DFT results

ωB97M-V//ωB97X-D3(BJ) gives gaseous YCl2(OMe2) (name: dichloro(dimethyl ether)yttrium) (remark: not checked against measurements) an adiabatic electron affinity EA_ad (anion fragments into a weakly bound complex) of 0.63 eV.
r2SCAN-D4//ωB97X-D3(BJ) gives gaseous LaF2 (name: lanthanum difluoride) (remark: not checked against measurements; the ion may have a lower form) an EA_adiab of 0.69 eV and a vertical electron detachment energy of the anion of 0.81 eV.
PBE0-D3(BJ)//ωB97X-D3(BJ) predicts that gaseous NHMe (name: methylaminyl radical) (remark: this method's mean absolute error is over its lab check's limit) has an EA_adiab of 0.27 eV.
r2SCAN-D4//ωB97X-D3(BJ) predicts that gaseous HfCp2(OMe)2 (name: bis(cyclopentadienyl)dimethoxohafnium) (remark: not checked against measurements; more diffuse functions might bind the anion more; the ion is at best metastable) has an EA_adiab of -0.27 eV and a vertical electron detachment energy of the anion of 0.26 eV.
ωB97M-V//ωB97X-D3(BJ) gives gaseous SnMe2(SMe) (name: (methanethiolato)dimethyltin) (remark: not checked against measurements) an EA_adiab of 2.04 eV.
B2GP-PLYP-D3(BJ)//ωB97X-D3(BJ) predicts that gaseous RhFCl2 (name: dichlorofluororhodium) (remark: not checked against measurements; a ground state's spin is unsure; an electronic state is unsure) has an EA_adiab of 3.82 eV and a vertical electron detachment energy of the anion of 4.66 eV.
ωB97M-V//ωB97X-D3(BJ) predicts that gaseous C3H11Si3 (SMILES [CH]1[SiH2]C[SiH2]C[SiH2]1) (remark: not checked against measurements) has an EA_adiab of 1.88 eV.
B2GP-PLYP-D3(BJ)//ωB97X-D3(BJ) gives gaseous HfF2(NMe2)2 (name: bis(dimethylamido)difluorohafnium) (remark: not checked against measurements; the ion is at best metastable; a dipole-bound anion wouldn't show in this basis) an EA_adiab of -0.19 eV.
PBE0-D3(BJ)//ωB97X-D3(BJ) gives gaseous SnMe3F (name: fluorotrimethyltin) (remark: not checked against measurements; the ion is at best metastable; a dipole-bound anion wouldn't show in this basis) an EA_adiab of -0.19 eV.
PBE0-D3(BJ)//ωB97X-D3(BJ) predicts that gaseous SiMeF3 (name: trifluoro(methyl)silane) (remark: this method's mean absolute error is over its lab check's limit; the ion is at best metastable) has an EA_adiab of -0.82 eV.
PBE0-D3(BJ)//ωB97X-D3(BJ) predicts that gaseous Fe(allyl)2 (name: bis(allyl)iron) (remark: not checked against measurements; a ground state's spin is unsure) has an EA_adiab of 0.32 eV and a vertical electron detachment energy of the anion of 1.22 eV.
r2SCAN-D4//ωB97X-D3(BJ) gives gaseous TeOBr (name: bromooxotellurium) (remark: not checked against measurements; a ground state's spin is unsure) an EA_adiab of 2.11 eV and a vertical electron detachment energy of the anion of 2.13 eV.
ωB97M-V//ωB97X-D3(BJ) gives gaseous CH3SiH(O)CH3 (remark: not checked against measurements) an EA_adiab of 2.98 eV.
B2GP-PLYP-D3(BJ)//ωB97X-D3(BJ) gives gaseous SiH3Cl (name: chlorosilane) (remark: the ion is at best metastable) an EA_adiab of -0.39 eV.
CCSD(T)//ωB97X-D3(BJ) predicts that gaseous AsFBr (name: bromofluoroarsenic) (remark: not checked against measurements; a ground state's spin is unsure) has an EA_adiab of 1.59 eV and a vertical electron detachment energy of the anion of 1.73 eV.
B2GP-PLYP-D3(BJ)//ωB97X-D3(BJ) gives gaseous TiBr2 (name: titanium dibromide) (remark: not checked against measurements; a ground state's spin is unsure) an EA_adiab of 1.35 eV and a vertical electron detachment energy of the anion of 1.54 eV.